Computed values

Ca3In(BO3)3 (R-3, No. 148) by derived from the RPA on the volume (on r2SCAN's orbitals) → theoretical density from the RPA equilibrium volume 3.70 g/cm³